ωB97M-V/SMD//B3LYP-D4 with no outer waters run on [La(HO₂)₂(OH)(H₂O)₃] species in an aqueous medium, roughly dodecahedral, singlet, ligand bound by 2 O and 2 OH, protonated at coordinated O ×2; ligand, in any protonation state: peroxide finished: IAO charge on La = 1.73 e, mean IAO group charge of a coordinated HO₂ unit = -0.63 e, average IAO charge per water ligand = 0.04 e, hydroxo ligand charge q(OH) from IAO population analysis = -0.58 e, partial charge on the most positive H atom from intrinsic atomic orbital analysis = 0.428 e